Computed values

SevenNet-l3i5 (machine-learned potential) gives AlCu₃Ni [I4mm] a formation energy of -0.09 eV atom⁻¹.
GFN1-xTB (tight binding) predicts that Ti₃C₂N [Immm] (at 9 GPa) has a volume per atom of 9.3 Å³ per atom.
r2SCAN+SOC gives Pd₃Ir [Pm3̄m] a DOS within ~0.2 eV of EF of 1.219 states/eV per atom.
DFT-r2SCAN predicts that InBa₂P₂ [Cmc2₁] (+0.5% biaxial strain parallel to (001)) (remark: doubtful) has a DOS within ~0.2 eV of EF of 0.282 states/eV per atom.
DFT-HSE06 predicts that Sn₇C₇Si₂ [P3m1] has a calculated energy gap of 0.00 eV.
HISS+SOC predicts that WCo2Zn [P4/mmm] (-2.4% biaxial strain in the (001) plane) has a DOS within ~0.2 eV of EF of 0.404 states/eV per atom and a mean carrier speed at the Fermi energy of 6.664 10⁵ m/s.
DFT-r2SCAN gives Ag₃Mg₄ [I4/mmm] a unit-cell parameter a of 3.296 Å, a unit-cell edge length c of 23.86 Å, a density ρ of 5.391 g/cm^3 and an average nearest-neighbor distance ⟨dNN⟩ of 2.838 Å.
DFT-HSE06 gives FrAuCu2S2 [C2/m] (remark: doubtful: it includes the strain energy of another functional's geometry) a formation energy of -0.61 eV atom⁻¹.
PET-OMat-S (machine-learned potential) gives Sc2PdZn [Fm-3m] a volume per atom of 18.5 Å³ per atom.
DFT-PBEsol gives Sc₂YLa₃O₆ [C2/m] (-1% [001] uniaxial strain) a DOS within ~0.4 eV of EF of 0.332 states/eV per atom, an E_strain of 0.859 meV per atom and a uniaxial stress (tension positive) of -1.387 GPa.
B3LYP gives POCl₃ [Pmn2₁] a calculated Eg^dir of 6.751 eV and a median optical transition energy E_med of 12.28 eV.
DFT-HSE06 predicts that SnCdBeGeP₄ [I4̄] has a density ρ of 4.283 g/cm^3, an average nearest-neighbor distance ⟨dNN⟩ of 2.315 Å, a unit-cell parameter a of 5.502 Å, a unit-cell edge length c of 11.18 Å and an average nearest-neighbor distance at the 4-coordinate Ge site of 2.361 Å.
DFT-HSE06 gives Sc₂Ba₂O₅ [P4/mmm] (at 3 GPa) a unit-cell parameter a of 4.113 Å, a unit-cell edge length c of 8.132 Å, a density ρ of 5.367 g/cm^3, an average nearest-neighbor distance ⟨dNN⟩ of 2.203 Å, a shortest O–neighbor distance in the first coordination shell of 1.956 Å and a largest O–ligand distance in the first coordination shell of 2.082 Å.
DFT-r2SCAN predicts that Ge₇C [Pmm2] has a largest Ge–ligand distance in the first coordination shell of 2.513 Å.
r2SCAN+rVV10+SOC gives C₂HBr₅ [Pnma] (at 1.5 GPa) an electron effective mass of 1.14 mₑ.
DFT-PBEsol gives LiSeAsS [Cm] (+1% biaxial strain in the (100) plane) a volume per atom of 20.0 Å³ per atom.